Calculated properties

crystal, symmetry, functional, result
PaPd6Cu intermetallic, P4/mmm, r2SCAN, unscreened plasma energy of free electrons 3.48 eV; least unscreened plasma energy over polarisations 3.31 eV; lowest plasmon 10.71 eV; sunlight absorbed by an opaque piece 46 %; daylight through a 10 nm film 22 %; width of hyperbolic range 0.00 eV
InGa2 intermetallic, Imma, r2SCAN, plasma frequency 8.03 eV; rms Fermi velocity 11.3 ×10⁵ m/s; resistivity times mean free path 8.96 ×10⁻¹⁶ Ω m²; lowest plasma frequency 7.86 eV; highest plasma frequency 8.15 eV; resistivity times mean free path along best axis 8.78 ×10⁻¹⁶ Ω m²
CsOsC3O3Cl3, P2_1/c, r2SCAN, elastic constant (C44) 4.8 GPa; elastic constant (C55) 3.9 GPa; elastic constant (C66) 3.6 GPa; elastic constant (C15) 3.1 GPa; elastic constant (C25) -0.5 GPa; elastic constant (C35) 2.2 GPa
CaPt5P (calcium platinum phosphide), P4/mmm, r2SCAN, energy of formation -0.65 eV/atom